Computed values

Cl at the (310)[001] Σ5 STGB of bcc W (1.26 solute atoms per nm²) was studied in RPBE (remark: the same calculation in r2SCAN missed its lab check), where its segregation energy at the most stable site, relative to the most stable site in bulk W (negative = bound) equals -2.06 eV.